Simulation summary

InGa3SbAs3 (Amm2) by SevenNet-0 (machine-learned potential) (remark: without LO-TO splitting) → top zone-centre optical mode 211 cm⁻¹
tetragonal YLuCuO2 (I4mm, tetragonal) by GGA-PBEsol (remark: without LO-TO splitting) → top zone-centre optical mode 552 cm⁻¹
monoclinic ordered Mg0.25Cd0.5Hg0.25S (Pm, monoclinic) by PET-MAD-S 1.6 (machine-learned potential) (remark: without LO-TO splitting) → top zone-centre optical mode 335 cm⁻¹
hexagonal SrIrAs (P63/mmc, hexagonal) by GAM (remark: without LO-TO splitting) → top zone-centre optical mode 199 cm⁻¹
tetragonal Nb4Mo (I4/m, tetragonal), +1% equibiaxial strain in (001), other strain components zero by r²SCAN (remark: without LO-TO splitting) → top zone-centre optical mode 212 cm⁻¹
MgHgZn2O4 (Pmm2) by GGA-PBEsol (remark: without LO-TO splitting) → top zone-centre optical mode 544 cm⁻¹
SnMo3S6Te2 (P3m1) by r2SCAN+D3(BJ) (remark: without LO-TO splitting) → top zone-centre optical mode 433 cm⁻¹
MgHg4STe4 (I-4m2) by MACE-MPA-0 (machine-learned potential) (remark: without LO-TO splitting) → top zone-centre optical mode 239 cm⁻¹